{"compound": "monoclinic ZrVSe4 (zirconium vanadium selenide)", "space_group": "Pc", "system": "neutral selenium vacancy (Vac(Se)) (site 1 of 4), 24-atom cell, chemical potentials of the pure elements", "method": "PBEsol", "defect formation energy [eV]": 1.66}